Calculated properties

clean Si0.5Ge0.5(001) with the 2×1 reconstruction, gain peak (mostly the Ge-H stretch of GeH3 bonded to Si) in the infrared difference spectrum (after less before, reacting groups only, field normal to the surface, 20 cm-1 line width) of the step GeH4(g) → GeH3* + H* (at the two atoms of one dimer (bare Si and bare Si)), 2.5 nm² cell / r2SCAN+rVV10 (remark: not checked against measurements; the product may have lower forms) / IR intensity gained per cell (single-line equivalent at equal height) 29 km/mol
second transition state in the aqueous cleavage of the Si-H bond of Si(OSiH3)(SiH3)2-H (a cluster model of silicon's native oxide) by water (helped by H3PO4), 3 further explicit waters, etchant at 1 mol/L, associative path; at this point: 2 H transfers / B3LYP-D4/C-PCM / length of the Si–H bond to the leaving group 1.563 Å / imag. freq. (abs. value) 477 cm-1
a-InGaZnO4 obtained at a quenching rate of 270 K ps⁻¹, Zn atom (bonded to 4 O; 2.98 Å from the defect) at an O vacancy with one H 2.7 Å away (charge -1; as H on metal; the missing O was bonded to 1 In, 1 Ga and 1 Zn; the metals nearest to the vacant site are In at 1.3 Å, Ga at 1.6 Å, Zn at 2.7 Å, In at 3.1 Å and Ga at 3.4 Å) / LAK on r2SCAN geometries (remark: such values missed their lab check; a learned potential made the glass; metals trap two of the electrons, and in HSE06 such forms are almost never as stable as charge +1) / C_Q(⁶⁷Zn) -23.7 MHz
fully strained Al0.25Ga0.75N epilayer on GaN(0001), Ga atom (bonded to 3 N at 1.97 to 2.08 Å and 1 Ga at 2.66 Å; 1.8 Å from the defect's centre; 6.1 Å into the GaN from the interface at the Ga face (0001) of GaN) at an N vacancy (charge -1; 6.2 Å into the GaN from the interface at the N face (000-1) of GaN) in a stack / PBEsol ΔSCF on HSE06 geometries (remark: atoms' shifts narrowly missed their lab check; one small model of the interface; the alloy is an ordered stand-in) / Ga 2p BE shift vs. the same atom without the defect -0.78 eV / Ga 2p ΔBE, initial-state part (with defect minus without, same atom) -0.28 eV / final-state term of ΔEB(Ga 2p) relative to the same atom in the defect-free model -0.50 eV
amorphous Ga-Zn-O with Ga:Zn = 1:2, O atom (neighbours Zn at 1.92 Å (which has 3 O), Zn at 1.93 Å (4 O), Zn at 1.95 Å (4 O), Zn at 2.08 Å (5 O); 3.52 Å from the defect) at an O vacancy holding one H (charge 0; as H on metal; the missing O was bonded to 1 Ga and 3 Zn; nearest metals Zn at 1.7 Å, Zn at 2.0 Å, Zn at 2.1 Å, Ga at 2.2 Å and Zn at 3.3 Å) / HSE06 on r2SCAN geometries (remark: not checked against measurements; a learned potential made the glass; this form is never the stable one in HSE06) / isotropic component of the ¹⁷O hyperfine tensor -50.9 MHz / smallest-magnitude principal value of the ¹⁷O hyperfine tensor -41.4 MHz / ¹⁷O hyperfine principal value (intermediate in magnitude) -41.8 MHz / ¹⁷O hyperfine coupling Azz (largest-magnitude principal value) -69.6 MHz
tin dioxide (SnO2) (space group P42/mnm, tetragonal), rutile-type structure, in tension along [110], other stresses relaxed / r²SCAN / true stress in tension at 1% strain 3.50 GPa / true stress in tension at 2.5% strain 8.28 GPa / true stress in tension at 5% strain 15.1 GPa / true stress in tension at 7.5% strain 20.4 GPa
Ho-doped monoclinic ZrO2 (P21/c) with Ho on 12.5% of cation sites and charge-compensating vacancies on 3.12% of O sites, stress-free, one quasi-random Zr28Ho4O62 cell / DFT-LDA / ⟨ε^S⟩, static relative permittivity 19.0 / lowest eigenvalue of the clamped static dielectric tensor 16.4 / intermediate principal value of the clamped static dielectric tensor 19.4 / largest principal static dielectric constant at fixed strain 21.2
alpha-quartz SiO2 (space group P3221), S on O's site next to a vacancy of Si, charge +1, spin 1/2, about C1 symmetry, nucleus: O with 1 Si at 1.59 Å, 2.07 Å from the atom with the most spin / HSE (remark: this charge is never the stable one; the sign means little, as η is near 1) / CQ(¹⁷O) -5.16 MHz / electric field gradient asymmetry parameter 0.90
the reaction Ru(acac)3* → Ru(CH3C(O)CHC(CH2)O)(acac)2* + H* on Ru(0001) precovered with 5.7 CO per nm², 1.59 nm² cell, acac: acetylacetonate / RPBE//rev-vdW-DF2 / coverage-induced shift of the transition-state energy from its clean-surface value, both relative to the gas phase 1.37 eV
CH3CH(CH3)OH adsorbed on Mo(110) precovered with 2.3 acac per nm², 1.75 nm² cell, acac: acetylacetonate / rev-vdW-DF2 (remark: this method missed its lab check on clean surfaces; the layer has a lower arrangement that the search missed; the clean surface's cell may differ in width) / change in adsorption energy relative to the clean surface (positive = weaker binding) 0.41 eV
the transition state of the gas-phase protolysis Ti(OH)3F + H2O → Ti(OH)4 + HF, singlet path / ωB97X-D3(BJ) / unsigned imaginary frequency νi 443 cm-1 / net charge of the first reactant fragment from Hirshfeld population analysis -0.05 e
amorphous Ga-Zn-O with Ga:Zn = 5:1, Ga atom (bonded to 4 O; 3.82 Å from the defect) at an O vacancy (charge 0; the missing O was bonded to 2 Ga and 1 Zn; nearest metals Ga at 1.6 Å, Ga at 1.7 Å, Zn at 2.6 Å, Ga at 3.0 Å and Ga at 3.3 Å) / LAK on r2SCAN geometries (remark: such values missed their lab check; a learned potential made the glass) / ⁷¹Ga quadrupolar coupling constant C_Q 18.7 MHz
silicon (Si), Zn-Cr pair (Zn_{Si}–Cr_{i}), charge 0, spin 2, about Cs symmetry, nucleus: Zn with 4 Si at 2.28 to 2.53 Å and 1 Cr at 2.45 Å, part of the defect, 2.45 Å from the atom with the most spin / DD-PBE0 on HSE06 geometries (remark: the isotropic part lacks core polarization) / a_iso(⁶⁷Zn) -0.29 MHz / Zn-67 anisotropic HFCC A_dip (A∥ = A_iso + 2A_dip) -1.32 MHz
amorphous Ga-Zn oxide (Ga:Zn = 1:1), O atom (of a hydroxyl; neighbours Ga at 1.88 Å (which has 4 O), Zn at 1.94 Å (4 O); H at 0.981 Å; 0.98 Å from the defect) at interstitial H (charge +1; as a hydroxyl; nearest metals Zn at 2.3 Å, Zn at 2.3 Å, Ga at 2.4 Å, Zn at 2.5 Å and Ga at 3.0 Å) / LAK with a full core hole on r2SCAN geometries (remark: such values missed their lab check; a learned potential made the glass) / defect-induced shift of the same atom's O K-edge onset 2.07 eV / O K-edge XAS spectral centroid relative to that of the same atom in the absence of the defect 1.30 eV
180° domain wall on (100) in polar orthorhombic (Pca21) ZrO2, with the tetragonal pattern kept and the polar layers shifted by half a cell, at +1% biaxial strain across the polar axis / HSE06 on r2SCAN+rVV10 geometries (remark: not checked against measurements; no true barrier, as the top lies below an end in this method) / DW motion barrier for a uniform one-step displacement of the whole wall, O confined to its cation tetrahedron -8.6 mJ/m²
interstitial hydrogen in amorphous indium silicon oxide (In:Si = 5:1), 155-atom sample no. 3 / r2SCAN + transition-state theory (remark: a learned potential made the glass; the activation energy is too high, to judge by measurements on In-Ga-Zn oxides) / log10(D [cm²/s]) (q = +1, T = 100 °C) -20.5 / log10(D [cm²/s]) (q = +1, T = 200 °C) -16.4 / log10(D [cm²/s]) (q = +1, T = 300 °C) -13.7 / log10(D [cm²/s]) (q = +1, T = 400 °C) -11.9
theta-alumina, Ga-Si pair (GaAl–SiAl), charge 0, spin 1/2, on the Al site with 4 O at a mean 1.77 Å and the Al site with 4 O at a mean 1.77 Å, about C1 symmetry, nucleus: O with 1 Si at 1.72 Å and 3 Al at 1.99 to 2.13 Å, 1.72 Å from the atom with the most spin / PBEsol on HSE06 geometries (remark: this charge is never the stable one) / ¹⁷O isotropic hyperfine coupling constant -84.3 MHz / anisotropic ¹⁷O hyperfine coupling constant b (A∥ = a + 2b) -6.29 MHz / CQ(¹⁷O) -3.28 MHz / N↑ − N↓ in the atom's Voronoi cell 0.056 electrons
baddeleyite-type hafnium oxide, Sc-vacancy pair (ScHf–VO), charge +2, spin 1/2, on the O site with 3 Hf at a mean 2.08 Å, about C1 symmetry, nucleus: O with 1 Sc at 2.17 Å and 2 Hf at 2.19 to 2.31 Å, with the most spin / HSE / smallest-magnitude principal value of the ¹⁷O hyperfine tensor 70.7 MHz / ¹⁷O principal hyperfine coupling constant (middle by magnitude) 72.3 MHz / principal component of A(¹⁷O) with the largest absolute value -279 MHz / core spin-polarisation contribution to A_iso(¹⁷O) 100 MHz
Ge(001)-(2×1):H surface, apart from the reacting sites, reaction CH3* + H* → CH4(g) (recombinative desorption) at facing atoms of two dimer rows (Ge-CH3 and Ge-H), 2.56 nm² cell / r2SCAN+rVV10 (remark: this method missed its lab check on barriers) / barrier height 2.26 eV / Ea,rev (from adsorbed products) 1.07 eV
Ag-doped polar orthorhombic HfO2 (Pca2₁) with Ag on 6.25% of cation sites and charge-compensating vacancies on 4.69% of O sites, stress-free, one quasi-random Hf30Ag2O61 cell / r2SCAN+rVV10 (remark: not checked against measurements) / one third of the trace of the optical dielectric tensor 4.72
gaseous ZrBr, name: zirconium monobromide / binary-encounter-Bethe (BEB) theory on G0W0 levels//ωB97X-D3(BJ) (remark: not checked against measurements; a ground state's spin is unsure) / total electron-impact ionization cross section Q_ion(8 eV) 0.588 Å² / total electron-impact ionization cross section Q_ion(10 eV) 1.67 Å² / total electron-impact ionization cross section Q_ion(12 eV) 3.20 Å² / total electron-impact ionization cross section Q_ion(15 eV) 5.50 Å² / total electron-impact ionization cross section Q_ion(20 eV) 8.09 Å² / total electron-impact ionization cross section Q_ion(30 eV) 10.6 Å²
rearranged configuration of F- and NH-bearing amorphous Si3N4, one impact of a neutral 25 eV Br atom, incident along the normal, on a line that passes 1.77 Å from H 0.7 Å above the top and 1.30 Å from N at the top, slab at 0 K, depths below the host's highest atom, negative above it / r2SCAN molecular dynamics (remark: one trajectory, not a mean; a learned potential made the glass) / kinetic energy of the projectile at t = 47.3 fs 8.08 eV / kinetic energy of the projectile at t = 67.6 fs 1.62 eV / kinetic energy of the projectile at t = 148 fs 0.94 eV / kinetic energy of the projectile at t = 269.7 fs 0.54 eV / kinetic energy of the projectile at t = 390.7 fs 0.49 eV / kinetic energy of the projectile at t = 470.8 fs 0.23 eV
amorphous In-Ga-O with In:Ga = 1:5, O atom (bonded to 3 Ga; 3.33 Å from the defect) at an O vacancy holding one H (charge +1; as H on metal; the missing O was bonded to 3 Ga; nearest metals Ga at 1.8 Å, Ga at 1.9 Å, Ga at 2.2 Å, Ga at 3.6 Å and Ga at 3.8 Å) / r²SCAN (remark: not checked against measurements; a learned potential made the glass; without the cell's charged background, about 0.2 eV higher per unit of positive charge; with the core hole its sign may differ) / O 1s XPS binding energy shift (initial-state approximation) referenced to the mean of all O sites in the defect-free film 0.32 eV / initial-state chemical shift of the O 1s XPS binding energy from the same atom's defect-free value 0.04 eV
In-Ga-Zn oxide (amorphous, 3:1:1 metal atomic ratio), In atom (bonded to 6 O; to 5 O without the defect; 2.70 Å from the defect) at interstitial H (charge -1; as a hydroxyl; nearest metals Zn at 2.5 Å, Ga at 2.7 Å, In at 2.7 Å, Zn at 2.7 Å and In at 2.9 Å) / r²SCAN (remark: such values missed their lab check, which had only other elements; a learned potential made the glass; it may ionize in a larger cell; metals trap two of the electrons, and in HSE06 such forms are almost never as stable as charge +1) / C_Q(¹¹⁵In) 123 MHz / quadrupolar asymmetry parameter ηQ 0.58